First-principles data

## clean amorphous InGaZnO₄, C atom (in C2H6Ga; bonded to 3 H and Ga; C-Ga 1.96 Å) of reacted GaMe3 (split into C2H6Ga (on O) and CH3 (on Ga)), coverage = 0.86/nm2
r2SCAN on r2SCAN+rVV10 geometries results
remark: one small patch, and a learned potential made the glass; other products may be lower
Bader atomic charge q(C) in the electronic ground state: -0.46 e
Bader charge of C with the core hole (hole charge included): -1.24 e
number of electrons gained by the adsorbate on core-hole formation from Bader analysis, which overestimates the charge transfer: 0.16